According to PBEsol on HSE06 geometries, a Mg-on-Ga substitution complexed with the P vacancy in zinc-blende gallium(III) phosphide (No. 216) (charge +1, spin 1/2, about C3v symmetry, nucleus: P with 3 Ga at 2.32 to 2.35 Å and 1 Mg at 2.46 Å, 4.65 Å from the atom with the most spin, mean of 3 alike) (remark: this charge is never the stable one; the isotropic part lacks core polarization; in a test radical the isotropic part was over 25% off the all-electron value) has an isotropic ³¹P hyperfine coupling constant of 1.55 MHz and an axial hyperfine parameter b of phosphorus-31 (with A∥ = a + 2b) of 4.30 MHz.